Calculated properties

* ScOBr in Pmmn: rVV10 (remark: doubtful) mean electron effective mass 1.65 electron masses
* antifluorite potassium polonide: TASK mean electron effective mass 0.36 electron masses
* CsRbPb2Br6 in P4/mmm: SCAN mean electron effective mass 0.22 electron masses
* YHI₂ in R3m: HISS+SOC (remark: doubtful) mean electron effective mass 0.77 electron masses
* Hg2ZnCd3S2Se4 in P1: DFT-r2SCAN mean electron effective mass 0.07 electron masses
* Sc₂YGa₂InN₆ in Amm2: DFT-r2SCAN mean electron effective mass 0.08 electron masses
* SeS₇ in P1: r2SCAN+D3(BJ) mean electron effective mass 0.65 electron masses
* LiAlSe₂ (lithium aluminum selenide) in I4̄2d: DFT-r2SCAN mean electron effective mass 0.40 electron masses
* MnAlSi in Pnma: PBEsol+SOC (remark: doubtful) mean electron effective mass 1.25 electron masses
* Hg₂CdSeTe₂ in Imm2: DFT-HSE06 (remark: doubtful: the gap is so narrow that the bands may be inverted) mean electron effective mass 0.02 electron masses
* ScAsS3 in P21/m: DFT (LDA) mean electron effective mass 0.60 electron masses
* Al₂Ga₂NP₃ in Cm: DFT-PBEsol (remark: doubtful: the gap is so narrow that the bands may be inverted) mean electron effective mass 0.33 electron masses
* CdZnMg₂S₄ in Cm: DFT-r2SCAN mean electron effective mass 0.23 electron masses
* KRbSb₂S₄ in C2: AM05 mean electron effective mass 0.59 electron masses
* KScSeTe in R3m: HSE03 mean electron effective mass 0.61 electron masses
* CrRb₃H₆ in Fm3̄m: DFT-PBEsol mean electron effective mass 0.67 electron masses
* ZrMgLi₂SeS₃ in Pm: DFT-PBEsol mean electron effective mass 0.36 electron masses
* MgCdHg4S6 in Cm: v2-sregTM mean electron effective mass 0.09 electron masses
* CaSr₄O₅ in I4/m: DFT-PBEsol (remark: doubtful) mean electron effective mass 0.52 electron masses
* TeSe₂ in C2, 2D sheet, layer count 3: DFT (LDA) mean electron effective mass 0.61 electron masses
* MgBeSn2P4 in I-4: DFT-r2SCAN mean electron effective mass 0.26 electron masses
* Au₂AgNa₃C₆ in C2/m: r2SCAN+rVV10 mean electron effective mass 0.28 electron masses
* TiP₂O₆F₂ in P3̄m1: DFT (LDA) (remark: doubtful) mean electron effective mass 1.30 electron masses
* Sr5N2Se2 in C2/m: DFT-r2SCAN mean electron effective mass 0.28 electron masses
* Cd₄SSe₂Te in I4̄2m: DFT-PBEsol mean electron effective mass 0.06 electron masses
* CsMgP in P4/nmm: DFT-HSE06 mean electron effective mass 0.41 electron masses
* TlMgCsCl₆ in P312: DFT-PBEsol mean electron effective mass 0.99 electron masses
* ZrTi2Pd4Sb4 in I-42m: DFT-PBEsol mean electron effective mass 0.75 electron masses
* CrLaCl₃F₃ in Fmm2: DFT-r2SCAN (remark: doubtful) mean electron effective mass 1.34 electron masses
* InAlSe2 in P-1: DFT-PBEsol mean electron effective mass 0.27 electron masses
* Ga6Te3SeS2 in Cm: r2SCAN+D3(BJ) mean electron effective mass 0.38 electron masses
* Ta₂Te₈ICl in P1: r2SCAN+D3(BJ) mean electron effective mass 0.67 electron masses